DFT results

## Mg$_2$GaAl$_2$ (100) [P2/m, no. 10], 13.0 Å film
HSE06 results
N(E) within ~0.2 eV of E$_F$: 0.301 states/eV per atom

## Sc$_2$AuAl$_3$ (10$\bar{1}$0) [P6$_3$/mmc, no. 194], 9.3 Å film
r²SCAN+SOC results
work function Φ: 3.55 eV

## RbBi2Br7 [P-1], (100) surface, 14.7 Å film
PET-MAD-S 1.6 (machine-learned potential) results
surface energy γ: 0.19 J/m2

## Li$_2$SnGeS$_4$ [Cm, no. 8], Ga on the Sn site ($\mathrm{Ga_{Sn}}$), 1 in 4
PBEsol results
theoretical energy gap between occupied and unoccupied states: 0.000 eV

## Sr$_2$Au$_2$Sb (100) [Immm, no. 71], 11.4 Å film
PBEsol results
N(E) within ~0.2 eV of E$_F$: 0.381 states/eV per atom

## SrBiSe2F [P4/nmm], sheet, 1 layer
HSE06+D3 results
⟨d$_{NN}$⟩: 2.630 Å
thickness between the outermost atoms: 11.69 Å
a: 4.113 Å

## LuF$_3$ [Pm$\bar{3}$m, no. 221], neutral Lu interstitial ($\mathrm{Lu_{i}}$), 32-atom cell, Lu-rich
r²SCAN results
ΔE$_f$: 3.95 eV

## ZrMoN$_2$ [Pnma, no. 62]
PBEsol results
average volume per atom: 10.8 Å³/atom